Al2SeS in R3m, Ge substitutional on Al (next to 1 Al and 3 Se), 1 out of 14 / MACE-MPA-0 (machine-learned potential) (remark: doubtful: it includes the strain energy of another functional's geometry) / substitution energy: 1.12 eV
Sn2Si3C5 in P3m1 / AM05 (remark: doubtful: it includes the strain energy of another functional's geometry) / formation enthalpy: 0.34 eV per atom
LaAgOS in P4/nmm, (100)-oriented surface, film thickness 16.4 Å / MACE-MPA-0 (machine-learned potential) / surface energy γ: 0.82 J m⁻²
rocksalt AlAs in Fm-3m / RPBE / mean density of states in a window of roughly ±0.4 eV centred on EF: 0.381 states/eV per atom
Sn2SSe in R-3m, (11-20) surface, 10.5 Å film / DFT (r2SCAN) / surface energy γ: 0.39 J m⁻²
Hf3ZrC4 in Pmmm, neutral C vacancy (site 1 of 3), 32-atom cell, from the pure elements / DFT (r2SCAN) / defect formation energy: 1.58 eV
Mg3Cd, (111) slab, thickness t ≈ 13 Å / DFT-PBEsol / E_vac − EF: 3.91 eV
monoclinic ZrO2, (001)-oriented surface, film thickness 10.4 Å / HSE06@PBE / electron affinity: 2.81 eV; vs experiment: ZrO2 (phase not stated): electron affinity 2.5 eV
ScAlN2 in P3m1, O substitutional on N (next to 1 Al and 3 Sc), 1 out of 18 / DFT (r2SCAN) (remark: doubtful: it includes the strain energy of another functional's geometry) / substitution energy: -1.62 eV
RuRhAl2 in P4/mmm, (110) surface, 4.2 Å film / DFT-PBEsol / avg. NN distance rNN: 2.545 angstrom / slab thickness between the outermost nuclei: 2.112 angstrom / shortest interatomic distance: 2.544 angstrom
Ti2WGe6 in C222, (001) surface, 6.7 Å film / DFT-PBEsol / mean density of states in a window of roughly ±0.2 eV centred on EF: 0.921 states/eV per atom
HfTiGe2Si2 in C2, (100) surface, 4.3 Å film / DFT (LDA) / mean density of states in a window of roughly ±0.2 eV centred on EF: 0.615 states/eV per atom
Zr3HfSe8, 2D sheet / DFT-PBEsol / electron affinity: 5.01 eV
Ni2As in P-62m / DFT-PBEsol (remark: doubtful) / formation enthalpy: -0.23 eV per atom
Cu2Zn in Cmcm, (001)-oriented surface, film thickness 9.2 Å / DFT-PBEsol / surface energy γ: 1.60 J m⁻²
GeS, 2D sheet / DFT-PBE / length of lattice vector a: 3.658 angstrom / length of lattice vector b: 4.449 angstrom / vertical distance between the top and bottom atoms: 2.556 angstrom
Mo2SeTe3 in Pm, Bi substitutional on Te (site 3 of 6), dopant: Bi, 16.7% / r2SCAN+D3(BJ) / length of lattice vector a: 6.234 angstrom / length of lattice vector b: 3.417 angstrom / c-axis lattice parameter: 13.69 angstrom / avg. dopant–NN distance (3 neighbors): 2.854 angstrom / volumetric strain based on volume per atom: -0.583 %
Sn3Se2Te in P-3m1, neutral Sn on the Te site, supercell of 24 atoms / DFT-PBEsol / mean outward displacement of first-shell atoms from the defect site: -0.124 angstrom / largest displacement magnitude among host-lattice atoms: 0.126 angstrom
low cristobalite (SiO2), (001)-oriented surface, film thickness 10.7 Å / DFT (r2SCAN) (remark: doubtful: it includes the strain energy of another functional's geometry) / surface energy γ: 2.16 J m⁻²; vs experiment: SiO2 (amorphous): mean surface energy 0.26 J/m² (siloxane (Si-O-Si) surface)
NbW2Si6 in C222, neutral Si monovacancy (next to 3 Nb, 5 Si and 2 W), supercell of 36 atoms / DFT-PBEsol / mean outward displacement of first-shell atoms from the defect site: -0.042 angstrom / largest displacement magnitude among host-lattice atoms: 0.150 angstrom
Hf3Ti2N5 in R-3m, neutral N monovacancy (site 1 of 3), vs. pure elements, 40 atoms/cell / PET-MAD-S 1.6 (machine-learned potential) / defect formation energy: 3.16 eV
In3GaSe4 in Pm, 2D sheet, 1L nanosheet / r2SCAN+D4 / electron band mass: 0.20 mₑ
MgSnSb2 in R3m / rSCAN / mean density of states in a window of roughly ±0.4 eV centred on EF: 0.167 states/eV per atom
Sn2GeSe6 in C2/m, neutral Ge-on-Se antisite (next to 1 Ge and 2 Sn), 27-atom cell / DFT (r2SCAN) / computed HOMO-LUMO gap: 0.000 eV
NbSiC2 in P63mc, Ga substituting for Si, 1 in 8 / DFT-PBE / length of lattice vector a: 3.234 angstrom / c-axis lattice parameter: 11.08 angstrom / volumetric strain based on volume per atom: 1.167 %
CdZnSe2 in Cm, (010)-oriented surface, film thickness 8.3 Å / DFT (LDA) / ionisation energy: 5.96 eV
Si6Ge3CSn2 in Cm / rSCAN (remark: doubtful: it includes the strain energy of another functional's geometry) / mixing energy relative to Si3Ge2Sn and Si3C2Sn in the Cm structure: 60.38 meV per atom
PtPdGeSi in Pmn2_1, (100)-oriented surface, film thickness 3.6 Å / DFT-PBE / E_vac − EF: 4.75 eV
Ba3SrNb2O9 in P-3m1, Mo substituting for Nb, 1 in 4 / DFT-PBE / computed widest band gap in the vicinity of the Fermi level: 2.119 eV / computed HOMO-LUMO gap: 0.000 eV
Li2GeTeO6 in R3 / DFT-PBEsol / mean clamped-ion dielectric constant: 3.590 / static refractive index n(0) averaged over directions: 1.895 / optical anisotropy Δn (ne − no): -0.206
HfTi2N3 in P-3m1, (10-10)-oriented surface, film thickness 7.9 Å / SCAN (remark: doubtful: the average over energy may be far from the value at the Fermi level itself, and can even change the other way) / mean density of states in a window of roughly ±0.2 eV centred on EF: 0.404 states/eV per atom
Pt4S2Se3Te3 in P3m1, Cl substitutional on S (site 1 of 2), dopant: Cl, 16.7% / PBE+D3(BJ) / mean density of states in a window of roughly ±0.4 eV centred on EF: 0.357 states/eV per atom